formula & case & theory & remark & result \\
\hline
amorphous In-Ga-Zn oxide (In:Ga:Zn = 1:1:4) & Zn atom (bonded to 4 O; 2.17 Å from the defect) at an O vacancy (charge 0; the missing O was bonded to 1 Ga and 3 Zn; nearest metals Zn at 1.5 Å, Ga at 1.6 Å, Zn at 2.2 Å, Zn at 2.6 Å and Zn at 2.8 Å) & r2SCAN & such values missed their lab check; a learned potential made the glass; includes a lasting rearrangement of the glass & ⁶⁷Zn quadrupole coupling constant (C_Q) -25.0 MHz; quadrupole asymmetry parameter η 0.62 \\
a-InGaZnO₄ cooled at a rate of 270 × 10¹² K/s & Zn atom (bonded to 5 O; 3.74 Å from the defect) at interstitial H (charge -1; as a hydroxyl; nearest metals Zn at 2.6 Å, In at 2.6 Å, In at 2.7 Å, Ga at 3.0 Å and In at 3.4 Å) & r2SCAN & such values missed their lab check; a learned potential made the glass; metals trap two of the electrons, and in HSE06 such forms are almost never as stable as charge +1 & ⁶⁷Zn quadrupole coupling constant (C_Q) 19.7 MHz; quadrupole asymmetry parameter η 0.89 \\
amorphous Ga-Zn mixed oxide with a molar Ga-to-Zn ratio of 2:1 & Zn atom (bonded to 3 O; to 4 O without the defect; 2.48 Å from the defect) at an O vacancy holding one H (charge -1; as H on metal; the missing O was bonded to 2 Ga and 2 Zn; nearest metals Ga at 1.1 Å, Ga at 1.7 Å, Zn at 2.5 Å, Ga at 3.2 Å and Zn at 3.4 Å) & r2SCAN & such values missed their lab check; a learned potential made the glass; metals trap two of the electrons, and in HSE06 such forms are almost never as stable as charge +1; includes a lasting rearrangement of the glass & ⁶⁷Zn quadrupole coupling constant (C_Q) 42.8 MHz; quadrupole asymmetry parameter η 0.43 \\
amorphous InGaZnO_x (In/Ga/Zn molar ratio 1/3/6) & Zn atom (bonded to 4 O; 3.97 Å from the defect) at an O vacancy holding one H (charge +1; as H on metal; the missing O was bonded to 1 Ga and 3 Zn; nearest metals Ga at 1.7 Å, Zn at 2.1 Å, Zn at 2.4 Å, Zn at 2.8 Å and Zn at 3.3 Å) & HSE06 on r2SCAN geometries & such values missed their lab check; a learned potential made the glass; the sign means little, as η is near 1 & ⁶⁷Zn quadrupole coupling constant (C_Q) 31.8 MHz \\
amorphous Ga-Zn oxide (Ga:Zn = 1:5) & Zn atom (bonded to 4 O at 1.92 to 2.01 Å), defect-free, quenched sample 1 & r2SCAN & such values missed their lab check; a learned potential made the glass; the sign means little, as η is near 1 & ⁶⁷Zn quadrupole coupling constant (C_Q) 15.3 MHz; quadrupole asymmetry parameter η 0.96 \\
amorphous InGaZnO_x (In/Ga/Zn molar ratio 5/1/3) & Zn atom (bonded to 4 O; 3.51 Å from the defect) at an O vacancy (charge +2; the missing O was bonded to 2 In, 1 Ga and 1 Zn; nearest metals In at 2.3 Å, In at 2.3 Å, Zn at 2.5 Å, Ga at 2.9 Å and In at 3.3 Å) & r2SCAN & such values missed their lab check; a learned potential made the glass; the structure isn't a minimum in HSE06; includes a lasting rearrangement of the glass & ⁶⁷Zn quadrupole coupling constant (C_Q) 36.4 MHz; quadrupole asymmetry parameter η 0.38 \\
amorphous In-Ga-Zn oxide (In:Ga:Zn = 2:1:1) & Zn atom (bonded to 4 O; 2.55 Å from the defect) at interstitial H (charge +1; as a hydroxyl; nearest metals Zn at 2.5 Å, In at 2.7 Å, In at 2.8 Å, In at 3.2 Å and In at 3.2 Å) & HSE06 on r2SCAN geometries & such values missed their lab check; a learned potential made the glass & ⁶⁷Zn quadrupole coupling constant (C_Q) 20.8 MHz \\
amorphous In-Zn mixed oxide with a molar In-to-Zn ratio of 1:3 & Zn atom (bonded to 4 O; 2.77 Å from the defect) at an O vacancy holding two H (charge 0; as two H on metals; the missing O was bonded to 2 In and 2 Zn; nearest metals Zn at 1.9 Å, Zn at 2.3 Å, In at 2.4 Å, In at 2.6 Å and Zn at 2.7 Å) & r2SCAN & such values missed their lab check; a learned potential made the glass; includes a lasting rearrangement of the glass & ⁶⁷Zn quadrupole coupling constant (C_Q) 20.4 MHz; quadrupole asymmetry parameter η 0.37 \\
amorphous InGaZnO_x (In/Ga/Zn molar ratio 3/1/2) & Zn atom (bonded to 4 O; 3.31 Å from the defect) at an O vacancy holding one H (charge -1; as H on metal; the missing O was bonded to 3 In; nearest metals In at 1.5 Å, In at 2.2 Å, Ga at 2.5 Å, In at 2.7 Å and In at 3.5 Å) & HSE06 on r2SCAN geometries & such values missed their lab check; a learned potential made the glass; it may ionize in a larger cell; metals trap two of the electrons, and in HSE06 such forms are almost never as stable as charge +1; includes a lasting rearrangement of the glass & ⁶⁷Zn quadrupole coupling constant (C_Q) -29.3 MHz \\
amorphous InGaZnO_x (In/Ga/Zn molar ratio 5/1/6) & Zn atom (bonded to 4 O; to 5 O without the defect; 3.66 Å from the defect) at interstitial H (charge +1; as a hydroxyl; nearest metals Zn at 2.2 Å, Zn at 2.5 Å, In at 2.6 Å, In at 2.7 Å and Ga at 2.9 Å) & HSE06 on r2SCAN geometries & such values missed their lab check; a learned potential made the glass & ⁶⁷Zn quadrupole coupling constant (C_Q) 22.7 MHz \\
amorphous InGaZnO_x (In/Ga/Zn molar ratio 3/1/1) & Zn atom (bonded to 4 O; 3.82 Å from the defect) at an O vacancy holding one H (charge +1; as H on metal; the missing O was bonded to 3 In and 1 Ga; nearest metals Ga at 1.7 Å, In at 2.3 Å, In at 2.6 Å, In at 2.7 Å and In at 3.3 Å) & HSE06 on r2SCAN geometries & such values missed their lab check; a learned potential made the glass & ⁶⁷Zn quadrupole coupling constant (C_Q) -29.9 MHz \\
amorphous InGaZnO_x (In/Ga/Zn molar ratio 4/1/1) & Zn atom (bonded to 3 O; 3.77 Å from the defect) at interstitial H (charge +1; as a hydroxyl; nearest metals Ga at 2.4 Å, In at 2.7 Å, In at 2.7 Å, Ga at 2.9 Å and Ga at 3.1 Å) & HSE06 on r2SCAN geometries & such values missed their lab check; a learned potential made the glass & ⁶⁷Zn quadrupole coupling constant (C_Q) 55.0 MHz \\
amorphous Ga-Zn mixed oxide with a molar Ga-to-Zn ratio of 1:1 & Zn atom (bonded to 4 O; 3.08 Å from the defect) at an O vacancy holding one H (charge -1; as H on metal; the missing O was bonded to 2 Ga and 1 Zn; nearest metals Ga at 1.9 Å, Zn at 1.9 Å, Ga at 2.4 Å, Zn at 3.2 Å and Ga at 3.3 Å) & HSE06 on r2SCAN geometries & such values missed their lab check; a learned potential made the glass; metals trap two of the electrons, and in HSE06 such forms are almost never as stable as charge +1 & ⁶⁷Zn quadrupole coupling constant (C_Q) -22.1 MHz \\
amorphous InGaZnO_x (In/Ga/Zn molar ratio 4/2/3) & Zn atom (bonded to 4 O; 2.97 Å from the defect) at interstitial H (charge -1; as a hydroxyl; nearest metals Zn at 2.4 Å, Ga at 2.5 Å, Zn at 3.0 Å, In at 3.2 Å and Ga at 3.3 Å) & HSE06 on r2SCAN geometries & such values missed their lab check; a learned potential made the glass; it may ionize in a larger cell; metals trap two of the electrons, and in HSE06 such forms are almost never as stable as charge +1; includes a lasting rearrangement of the glass & ⁶⁷Zn quadrupole coupling constant (C_Q) 31.4 MHz \\
amorphous In-Zn mixed oxide with a molar In-to-Zn ratio of 1:5 & Zn atom (bonded to 4 O; 3.94 Å from the defect) at an O vacancy holding one H (charge +1; as H on metal; the missing O was bonded to 3 In; nearest metals In at 2.1 Å, In at 2.2 Å, In at 2.9 Å, In at 3.5 Å and Zn at 3.6 Å) & HSE06 on r2SCAN geometries & such values missed their lab check; a learned potential made the glass & ⁶⁷Zn quadrupole coupling constant (C_Q) -17.3 MHz \\
amorphous In-Ga-Zn oxide (In:Ga:Zn = 1:2:1) & Zn atom (bonded to 4 O at 1.93 to 2.06 Å), defect-free, quenched sample 1 & r2SCAN with semicore states & such values missed their lab check; a learned potential made the glass & ⁶⁷Zn quadrupole coupling constant (C_Q) -20.6 MHz \\
amorphous Ga-Zn mixed oxide with a molar Ga-to-Zn ratio of 1:2 & Zn atom (bonded to 5 O; 3.62 Å from the defect) at interstitial H (charge -1; as H on metal; nearest metals Zn at 1.7 Å, Zn at 1.7 Å, Zn at 2.8 Å, Ga at 2.8 Å and Zn at 3.1 Å) & LAK on r2SCAN geometries & such values missed their lab check; a learned potential made the glass; usually not the lowest form at this charge & ⁶⁷Zn quadrupole coupling constant (C_Q) -23.3 MHz \\